Formula; Symmetry; System; expt.; Functional; Remark; Result
Fe2BiScO6; R3, #146; Vac(Bi)^{×}, supercell size: 40 atoms; -; PBE; -; "mean outward shift of the defect site's first shell of neighbours 0.074 Å; largest shift of a host atom 0.343 Å"
AlGa3As4; Cm, #8; -; Ga0.75Al0.25As (alloy, F-43m): band gap 1.81 eV (film, 300 K, direct, reflectivity); PW91; -; computed smallest direct gap 0.417 eV
zinc blende TaC(110) surface; -; t_film = 8.5 Å; TaC (phase not stated): mean surface energy 1.29 J/m² (1373 K); r2SCAN; -; surface energy 2.38 J/m²
SiGe5N8; Pm; neutral N vacancy (site 3 of 8), 28-atom cell; -; PBE+D3(BJ); -; computed gap between filled and empty levels 0.000 eV
Li3Sb; Fm-3m, #225; Vac(Li)^{×} (next to 8 Li), supercell size: 32 atoms; -; HSEsol; doubtful; "net spin moment of the cell 0.246 μB; largest spin moment on one atom 0.017 μB"
FeSb2(010) surface; Pnnm, #58; t_film = 9.6 Å; -; PBE; doubtful; surface energy 1.00 J/m²
TiHfN2; P4/mmm, #123; -; -; PBE; -; "density of states within about 0.2 eV of the Fermi level 0.409 states/eV per atom; mean Fermi velocity 7.328 10⁵ m/s"
D019 SnMg3(0001) surface; -; t_film = 7.8 Å; -; PBEsol; -; computed band gap 0.00 eV
NbTaN2(11-20) surface; P-6m2, #187; t_film = 4.4 Å; -; PBEsol; -; work function 4.06 eV
PbInTe2; -; thin (110)-oriented layer, approximately 13 Å thick, {100} in cubic notation; -; PBEsol; -; "lattice constant a 6.302 Å; lattice constant b 6.306 Å; mean distance to the nearest neighbour 3.053 Å; height between the outermost atoms 9.838 Å"
hexagonal CdS(11-20) surface; -; t_film = 6.2 Å; CdS (P63mc): ionisation energy 7.21 eV; PBE0@PBE; -; ionization potential 7.11 eV
A15 Nb3Ge; -; -; -; optB88-vdW; -; density of states within about 0.4 eV of the Fermi level 1.131 states/eV per atom